Simulation summary

Within HSEsol, the (100) surface of Cs3H2F [I4/mmm, No. 139] (4.3-Å-thick slab) is found to have an electron affinity of 0.5 eV. The (101) surface of BaCaPb [P4/nmm, No. 129] (8.9-Å-thick slab) was studied in r2SCAN+rVV10, where its electron affinity equals 3.7 eV. The (100) surface of Ni2Ge3O8 [C2/m, No. 12] (14.1-Å-thick slab) was studied in DFT (r2SCAN), where its electron affinity equals 3.7 eV. The (100) surface of AgF2 [I4/mcm] (8.3 Å film) was studied in hybrid DFT (HSE06), where its electron affinity equals 7.3 eV. The (100) surface of Na4GaI5 [C2/m, No. 12] (6.6-Å-thick slab) was studied in DFT (LDA), where its electron affinity equals 2.8 eV. The (100) surface of BaAl2S4 [I422, No. 97] (15.3-Å-thick slab) was studied in DFT (LDA), where its electron affinity equals 3.1 eV. The (110) surface of Ba2Bi2S5 [C2/m, No. 12] (9.7-Å-thick slab) was studied in hybrid DFT (HSE06), where its electron affinity equals 2.2 eV. A two-dimensional (2D) nanosheet of ordered In0.5Ga0.5Te was studied in HSE03 (remark: doubtful), where its electron affinity equals 3.9 eV. Within DFT (r2SCAN), the (11-20) surface of Mg2Zn3STe4 [R3m] (8.6 Å film) is found to have an electron affinity of 3.1 eV. The (001) surface of InGa2AlO6 [C2/c, No. 15] (7.8-Å-thick slab) was studied in DFT-PBEsol, where its electron affinity equals 5.0 eV. The (100) surface of LiInS2 [Pna21, No. 33] (13.8-Å-thick slab) was studied in DFT-PBEsol, where its electron affinity equals 4.2 eV. Within DFT (r2SCAN), the (100) surface of Cs2CdGeTe4 [I-42m] (9.0 Å film) is found to have an electron affinity of 3.7 eV. The (010) surface of NaLiZnSe2 [C2/m, No. 12] (6.1-Å-thick slab) was studied in DFT (r2SCAN), where its electron affinity equals 3.2 eV. The (100) surface of Mg2CdZn2Se5 [Imm2] (8.2 Å film) was studied in r2SCAN+D3(BJ), where its electron affinity equals 3.6 eV. Within DFT-PBEsol, the (001) surface of Bi2SSe2 [Pnma, No. 62] (11.5-Å-thick slab) is found to have an electron affinity of 4.2 eV. Within rMS-RPBEl, the (010) surface of Hg2ZnS3 [Cmc21, No. 36] (10.5-Å-thick slab) is found to have an electron affinity of 4.4 eV. Within vdW-DF-C09, the (010) surface of HPbOI [Pnma, No. 62] (10.4-Å-thick slab) is found to have an electron affinity of 2.6 eV. A two-dimensional (2D) nanosheet of Pb4O2SBr2 [C2/m, No. 12] (1 monolayer) was studied in HSE12+SOC, where its electron affinity equals 3.6 eV. The (100) surface of Ga2AlNP2 [I-4m2, No. 119] (7.3-Å-thick slab) was studied in AM05, where its electron affinity equals 4.3 eV. The (001) surface of Tl2HgBr4 [C2/m] (14.8 Å film) was studied in DFT (LDA), where its electron affinity equals 3.8 eV. A two-dimensional (2D) nanosheet of ordered HfS1.5Se0.5 [P-3m1, No. 164] (1 monolayer) was studied in optB86b-vdW, where its electron affinity equals 5.3 eV. Within TASK, a two-dimensional (2D) nanosheet of CoAsO4 [C2/m, No. 12] (number of layers: 4) is found to have an electron affinity of 5.7 eV. Within DFT-PBEsol, the (010) surface of La4N2SSe2 [C2/m, No. 12] (8.0-Å-thick slab) is found to have an electron affinity of 2.5 eV. Within DFT (r2SCAN), the (11-20) surface of Pb2SnSSe2 [P-3m1, No. 164] (8.5-Å-thick slab) is found to have an electron affinity of 3.4 eV. The (010) surface of PbSnSTe [Cm, No. 8] (10.7-Å-thick slab) was studied in HISS, where its electron affinity equals 3.9 eV. The (100) surface of CaAg2SnS4 [I-42m, No. 121] (9.2-Å-thick slab) was studied in hybrid DFT (HSE06), where its electron affinity equals 3.9 eV. Within hybrid DFT (HSE06), the (001) surface of α-cristobalite SiO2 [P41212] (8.8 Å film) is found to have an electron affinity of 3.8 eV. In experiments on SiO2 (amorphous), the electron affinity is 0.9 eV (300 K, approximate). The (001) surface of HgP2 [P43212, No. 96] (9.8-Å-thick slab) was studied in DFT-PBEsol, where its electron affinity equals 3.6 eV. The (010) surface of Sr2PbSnO6 [P21/c] (8.8 Å film) was studied in DFT-PBEsol, where its electron affinity equals 5.1 eV. A two-dimensional (2D) nanosheet of ZnBi2F12 was studied in DFT-PBEsol, where its electron affinity equals 8.0 eV. The (001) surface of SbP5 [P21/m, No. 11] (5.4-Å-thick slab) was studied in DFT (r2SCAN), where its electron affinity equals 4.4 eV. The (110) surface of Sc2In2GaN5 [C2/m, No. 12] (12.1-Å-thick slab) was studied in DFT-PBEsol, where its electron affinity equals 3.5 eV.